{"compound": "gaseous Hf(NMe2)3(OAc)", "system": "name: (acetato)tris(dimethylamido)hafnium", "method": "ωB97M-V//ωB97X-D3(BJ)", "N 2p share of the orbital emptied by vertical ionization [%]": 72, "H 1s share of the orbital emptied by vertical ionization [%]": 18, "Hf 5d share of the orbital emptied by vertical ionization [%]": 5, "root-mean-square radius of the orbital emptied by vertical ionization [Å]": 2.1}
{"compound": "gaseous Hf(NiPr2)(OMe)3", "system": "name: (diisopropylamido)trimethoxohafnium", "method": "ωB97M-V//ωB97X-D3(BJ)", "N 2p share of the orbital emptied by vertical ionization [%]": 69, "C 2p share of the orbital emptied by vertical ionization [%]": 11, "Hf 5d share of the orbital emptied by vertical ionization [%]": 6, "H 1s share of the orbital emptied by vertical ionization [%]": 6, "root-mean-square radius of the orbital emptied by vertical ionization [Å]": 1.7}